K2SnTe5 (I4/mcm): calculated and measured properties

### Density
| source | value | notes |
|---|---|---|
| r2SCAN+rVV10 | 5.03 g/cm³ | calculated |
| HSEsol | 5.12 g/cm³ | calculated |
| r2SCAN | 4.84 g/cm³ | calculated |
| expt. | 5.02 g/cm³ | tetragonal, X-ray density |
| expt. | 5.08 g/cm³ | tetragonal, direct density measurement |